GGA-PBEsol gives a substitutional Au impurity at the Cu site in La3Cu2Zn7 in C2/m (site fraction 1/6) a substitution energy of -0.7 eV.

HSE gives a neutral Se self-interstitial in Ni3GeSe4 in I-42m (relative to the pure elements, supercell of 32 atoms) (remark: doubtful: it includes the strain energy of another functional's geometry) a formation energy of -1.0 eV.

LC-ωPBE gives a substitutional Cd impurity at the Hg site in Ag2HgSnSSe3 in Cm (site fraction 1/4) a theoretical widest gap near the Fermi level of 5.032 eV and a theoretical gap between filled and empty levels of 5.032 eV.

GGA-PBEsol gives ordered Nb2WSi0.5Ge1.5 in Amm2 a theoretical band gap of 0.0 eV.